Computed values

[r2SCAN] Cu2C3Se2 in P-3m1: net magnetic moment = 0.0 μB per atom
[RPBE] Os2Ga5Si in Pnnm, (111) surface, slab: large: adsorption energy of H by RPBE = -0.55 eV, adsorption energy of S by RPBE = -0.73 eV, adsorption energy of H less that of S by RPBE = 0.17 eV
[r2SCAN] Na2B4N5H in Pnma (remark: with most of the surface rearranged): mean surface energy of the equilibrium shape = 0.66 J/m², share of the equilibrium shape on its main form of face = 57 %, flatness of the equilibrium shape = 2.03, elongation of the equilibrium shape = 2.42, sphericity of the equilibrium shape = 0.71, formation energy of a 5 nm particle = -0.931 eV per atom
[r2SCAN+U] (001) Sr2LaCuNi2Te2O12 surface in P21, on: cation: adsorption energy of H2O on a metal or metalloid ion = -1.33 eV
[r2SCAN] (10-17) Zr4SnB2N2 surface in R3m: surface energy = 1.8 J/m²
[RPBE] (01-18) Ni2Cu2Zn3Ge surface in R-3m (remark: relaxed again to a volume 9% larger than its try's): adsorption energy of H by RPBE = -0.09 eV
[learned potential, on a structure that it relaxed and DFT didn't] (110) Ti7Ta5Pd16 surface in P4/mmm: adsorption energy of H by a learned potential, on a structure that it relaxed and DFT didn't = -1.11 eV
[r2SCAN] Y2Sn(CN2)4 in P21/m: density = 3.72 g/cm³, energy above competing phases = 44 meV/atom, cohesive energy = 5.99 eV/atom
[r2SCAN] YPd3S4 in Pm-3n: bulk modulus = 116 GPa
[G0W0 with spin-orbit coupling] Y5TaWO12 in P-1: computed band gap = 2.0 eV
[optB88-vdW] Cs2Ta2W9S22 in Amm2: formation energy = -1.0 eV per atom
[r2SCAN] (010) Si3P4 surface in Pmn21: ionization potential = 5.5 eV
[r2SCAN+rVV10] In11GaGe6Te36 in P1, no spin: density = 5.22 g/cm³, cohesive energy = 2.86 eV/atom
[HSE06] Cu2HgSnTeSe3 in Cm: computed band gap = 0.3 eV
[HSE06] Tl2SrO4 in Pnma: computed least direct gap = 1.19 eV
[PBEsol] Y2C in R-3m, (10-17) surface: surface energy = 1.1 J/m²